{"compound": "defect chalcopyrite CdIn2Te4", "space_group": "I-4", "system": "carriers: holes", "method": "HSE", "smallest eigenvalue of the HSE06 hole effective mass tensor [m_0]": 0.38, "HSE06 hole effective mass along the heaviest direction [m_0]": 0.60, "assured HSE06 hole DOS effective mass [m_0]": 0.37, "p-type Fermi surface complexity factor calculated with the HSE06 hybrid functional": 0.8, "assured Nv*K* for holes (HSE06)": 0.8, "minimum vertical separation between the two highest valence bands near the VBM (HSE06) [eV]": 0.08}
{"compound": "L12 NbRu₃", "method": "phonons alone in r2SCAN, at 300 K", "mean free path of conduction electrons at 300 K with the r2SCAN meta-GGA [nm]": 4.8}